With DFT (r2SCAN), we obtain for Cs3RbAu2AsP (Pm, no. 6) (constrained to the Cs3KAu2AsP lattice) (remark: without LO-TO splitting) a highest zone-center phonon of 292 cm-1. With hybrid DFT (HSE06), we obtain for Ni5PtCo2 (I4/mmm, no. 139) (remark: doubtful: the cell isn't fully relaxed) a volume of 12.1 Å³/atom. Calculations on ScInZnSe3 (Cmcm, no. 63) with DFT (PBEsol) yield an elastic Debye temperature of 196.6 K. Calculations on La6Sn2ON (Fm-3m) with HSE12s yield a bulk modulus of 76 GPa. With DFT (r2SCAN), we obtain for CaMnCr4Se8 (F-43m, no. 216) a volume of 23.0 Å³/atom. Calculations on Nb2Pt (I4/mcm, no. 140) with r2SCAN+rVV10 yield a formation energy of -0.44 eV/atom. With optB88-vdW, we obtain for MgLaGe2 (P4/mmm, no. 123) a density of states within about 0.2 eV of the Fermi level of 0.491 states/eV per atom and a mean Fermi velocity of 7.053 10⁵ m/s. Calculations on Sc2MoO6 (I-42m, no. 121) with hybrid DFT (HSE06) yield a formation energy of -2.88 eV/atom. With DFT (r2SCAN), we obtain for Al3As2Sb (P3m1, no. 156) an elastic constant C13 of 34.33 GPa, an elastic constant C33 of 138.7 GPa, an elastic constant C44 of 34.91 GPa, a Poisson's ratio (Hill average) of 0.256, a Vickers hardness (empirical estimate) of 6.005 GPa and a longitudinal speed of sound in a polycrystal of 5.573 km/s. Calculations on TiNbGe (P-62m) with optB88-vdW yield a density of states within about 0.2 eV of the Fermi level of 0.801 states/eV per atom. Calculations on Ba2CoAuN (P4/mmm, no. 123) with hybrid DFT (HSE06) yield an elastic constant C33 of 245.0 GPa, an elastic constant C44 of 18.52 GPa, a Poisson's ratio (Hill average) of 0.291, a longitudinal speed of sound in a polycrystal of 3.700 km/s, a transverse speed of sound in a polycrystal of 2.009 km/s and an elastic Debye temperature of 233.6 K. With DFT (r2SCAN), we obtain for Co3Ga2Ge (Cmmm) (+3.6% shear strain between [100] and [001]) a density of states within about 0.2 eV of the Fermi level of 0.349 states/eV per atom, a spin polarisation near the Fermi level of 24.60 %, a largest spin moment on one atom of 0.754 μB, an energy relative to the unstrained cell of 4.560 meV/atom and a shear stress of 3.425 GPa.